transition-state theory on RPBE with r²SCAN+rVV10's prefactor gives a single adatom of Bi at a step of type A (square microfacet) on Cu(111) (remark: the same calculation in r2SCAN+rVV10 missed its lab check on barriers) a rate per path of hopping along the step's foot (25 °C) of 1.3e+08 s⁻¹, a rate per path of hopping along the step's foot (100 °C) of 8.8e+08 s⁻¹, a rate per path of hopping along the step's foot (250 °C) of 7.6e+09 s⁻¹ and a rate per path of hopping along the step's foot (400 °C) of 2.5e+10 s⁻¹.
transition-state theory on PBEsol with r²SCAN+rVV10's prefactor predicts that Sn/Pt(100), single adatom at a close-packed step (remark: the same calculation in r2SCAN+rVV10 missed its lab check on barriers) has a rate per path of hopping along the step's foot (25 °C) of 21000 s⁻¹, a rate per path of hopping along the step's foot (100 °C) of 900000 s⁻¹, a rate per path of hopping along the step's foot (250 °C) of 6.6e+07 s⁻¹ and a rate per path of hopping along the step's foot (400 °C) of 7.2e+08 s⁻¹.